## L12 NbRu3
HSE12 results
density of electronic states g(E) within roughly 0.4 eV on either side of the Fermi level: 0.800 states/eV per atom

## YGe in I41/amd
PBEsol results
density of electronic states g(E) within roughly 0.2 eV on either side of the Fermi level: 0.682 states/eV per atom